alpha-Al2O3, cobalt replacing aluminum, charge -2, spin 1, about C3 symmetry, nucleus: Co with 6 O at 2.04 to 2.18 Å, part of the defect and with the most spin
functional: PBEsol on HSE06 geometries
remark: transition-metal guests' couplings missed their lab check; the orbital term is left out, and may be large
A_iso(⁵⁹Co): -161 MHz
⁵⁹Co anisotropic HFCC T (A_∥ = a_iso + 2T): -4.07 MHz